{"compound": "HF + Si(OH)3(SiH2SiH3) → SiF(OH)3 + Si2H6 (in water)", "system": "1 M undissociated species in pure water, implicit solvent only", "method": "ωB97M-V/C-PCM//B3LYP-D4", "remark": "checked against only a few measurements", "Gibbs energy of reaction at 25 °C [kJ/mol]": -162.2}
{"compound": "InAl3As4", "space_group": "P-43m", "system": "interstitial Cl, an ordered alloy", "method": "DFT-r2SCAN", "distance from the Cl atom to its nearest neighbour, Al (charge +1) [Å]": 2.22, "distance from the Cl atom to its nearest neighbour, Al (charge -1) [Å]": 2.39}
{"compound": "monoclinic ZrO2", "space_group": "P21/c", "system": "Ca on Zr's site next to a vacancy of O, charge -1, spin 1/2, on the O site with 3 Zr at a mean 2.09 Å, about C1 symmetry, nucleus: Zr with 6 O at 2.04 to 2.26 Å, with the most spin", "method": "PBEsol on HSE06 geometries", "remark": "hardly checked against measurements for such a metal; much of the isotropic part may be the PAW potential's error; the isotropic part is numerically unsure by about 3 MHz; the orbital term is left out, and may be large; the isotropic part lacks core polarization", "isotropic ⁹¹Zr hyperfine coupling a [MHz]": -96.6}
{"compound": "amorphous HfO2 surface at a coverage of 6.7 OH per nm²", "system": "Br atom (bonded to Si; accepting an H bond from O; one of 3 alike) of intact adsorbed SiBr4, adsorbed at an areal density of 0.84/nm²", "method": "HSE06 ΔSCF on r²SCAN+rVV10 geometries", "remark": "not checked against measurements; one small patch, and a learned potential made the glass; at best metastable, as a reacted form is lower", "core-level Br 3d5/2 binding-energy shift (relative to Br bonded to Si in gaseous SiBr4) [eV]": -3.53}
{"compound": "reaction Ru(dmbd)(CO)3* → Ru(dmbd)(CO)2* + CO* on Al-terminated RuAl(100) precovered with 14.9 Al per nm²", "system": "1.61 nm² cell, dmbd: 2,3-dimethylbutadiene", "method": "harmonic transition-state theory on rev-vdW-DF2", "remark": "this method missed its lab check on clean surfaces' barriers; the surface itself rearranges; an adsorbed state may be short-lived; the saddle has no imaginary mode on a rigid slab; the layer is metastable; the saddle is mainly another motion than the bond's breaking; may be too fast, as any rise to the separated fragments isn't counted", "log10 of the forward rate constant in s⁻¹ (200 °C)": 4.3, "log10 of the forward rate constant in s⁻¹ (300 °C)": 5.8, "log10 of the forward rate constant in s⁻¹ (400 °C)": 6.8}
{"compound": "product complex of the gas-phase silylation Mo(N(CH3)2)4 + Si2H6 → Mo(N(CH3)2)3(SiH3) + SiH3N(CH3)2", "system": "spin singlet", "method": "ωB97X-D3(BJ) (ωB97X-V for some structures)", "entropy at 298 K and 1 bar relative to the separated reactants [J/(mol K)]": -198.7}
{"compound": "reaction Ru(PhEt)(chd)* → Ru(cyclo[C(CHCH3)CHCHCHCHCH])(chd)* + H* on Ru(0001) precovered with 7.5 CO per nm²", "system": "1.59 nm² cell, PhEt: ethylbenzene, chd: 1,3-cyclohexadiene", "method": "rev-vdW-DF2", "remark": "this method missed its lab check on clean surfaces' barriers; the barrier may be too high, as the path starts above the reactants' lowest state; any barrier to entering the layer is left out", "energy of the transition state relative to the gas-phase reactant [eV]": -1.49}
{"compound": "amorphous Ga-Zn oxide (Ga:Zn = 1:5)", "system": "Zn atom (with a share of the trapped electrons; neighbours O at 1.90 and 1.94 Å; nearest metal Ga at 2.42 Å; 1.59 Å from the defect) at an O vacancy (charge 0; the missing O was bonded to 1 Ga and 3 Zn; nearest metals Zn at 1.6 Å, Ga at 1.6 Å, Zn at 2.4 Å, Zn at 2.4 Å and Ga at 3.2 Å)", "method": "LAK on r²SCAN geometries", "remark": "such values missed their lab check; a learned potential made the glass", "quadrupole coupling C_Q of ⁶⁷Zn [MHz]": 48.2, "field-gradient asymmetry η": 0.08}
{"compound": "gas-phase ligand exchange (hfac)Ir(CO)2 + HCOOH → Ir(HCOO)(CO)2 + hfacH", "system": "Hhfac: hexafluoroacetylacetone (enol), hfac: hexafluoroacetylacetonate", "method": "ωB97M-V//ωB97X-D3(BJ)", "remark": "this method missed its lab check on transition metals' reaction enthalpies", "reaction enthalpy at 298 K [kJ/mol]": 52.3, "Gibbs energy of reaction at 100 °C and 1 bar [kJ/mol]": 46.3, "Gibbs energy of reaction at 200 °C and 1 bar [kJ/mol]": 44.1, "Gibbs energy of reaction at 300 °C and 1 bar [kJ/mol]": 41.8, "Gibbs energy of reaction at 400 °C and 1 bar [kJ/mol]": 39.4}
{"compound": "cubic molybdenum", "space_group": "Im-3m", "system": "substitutional-interstitial W-O pair (W on the Mo site), 108-site supercell, pair separation 3.79 Å, 1 common host neighbor, O coordinated by 4 Mo", "method": "DFT-r2SCAN", "remark": "not checked against measurements", "binding energy (positive if they attract) [eV]": -0.018}
{"compound": "clean NiAl(110)", "system": "ordered monolayer of the alkyne C20H38 (R-C≡CH → RCC* + ½ H2, R = octadecyl), 2-molecule cell, 3.46 molecules/nm²", "method": "optB88-vdW on rev-vdW-DF2 geometries", "remark": "not checked against measurements", "reaction energy per molecule (from the uncoated surface and the gas, negative if favourable) [eV]": -3.07}
{"compound": "argutite (germanium(IV) oxide)", "system": "Y replacing Ge (Y_Ge), charge +1, spin 1, about C2v symmetry, nucleus: O with 2 Ge at 1.82 Å and 1 Y at 2.11 Å, 2.88 Å from the atom with the most spin, mean of 2 alike", "method": "DFT-HSE06", "remark": "the sign means little, as η is near 1", "quadrupole coupling eQVzz/h of ¹⁷O [MHz]": -5.85, "field-gradient asymmetry η": 0.92}
{"compound": "a-InGaZnO (In:Ga:Zn = 1:1:2)", "system": "O atom (bonded to 2 In and 2 Zn at 2.01 to 2.21 Å), melt-quench model no. 8, without defects", "method": "LAK on r²SCAN geometries", "remark": "such values missed their lab check; a learned potential made the glass", "quadrupole coupling C_Q of ¹⁷O [MHz]": 3.30}
{"compound": "antiparallel bilayer of CdI2-type ZnBr2 on GaSe midway between AbbA BaC and AbbA CbA stacking", "system": "stacking written from the bottom layer up, anion sites capitalized, lattice mismatch fully accommodated by strain", "method": "DFT (LDA)", "remark": "not checked against measurements", "energy relative to AbbA BaC stacking [meV per unit cell]": 11.81, "interlayer spacing between the facing atomic planes [Å]": 3.259, "electrostatic potential step (vacuum above minus below) [mV]": 83.0}
{"compound": "OH-terminated amorphous InGaZnO4 (6.9 OH nm⁻²)", "system": "band of the scissor of CH2 bonded to C and Zn (one mode per cell) at the reacting site after the step O-H* + ZnEt2 → O-ZnEt* + C2H6, lateral cell size 1.2 nm²", "method": "rev-vdW-DF2", "remark": "not checked against measurements; one small patch, and a learned potential made the glass; the product may have lower forms", "infrared intensity (per cell, field normal to the surface) [km/mol]": 0.4}
{"compound": "cubic lead monoselenide", "space_group": "Fm-3m", "system": "decohesion between adjacent (110) planes, stepped fracture surface, lateral cell size 6.18 Å by 8.74 Å", "method": "DFT-r2SCAN", "remark": "not checked against measurements", "relaxed work of separation (both faces together, for the lowest structure found in r2SCAN) [J/m²]": 0.645}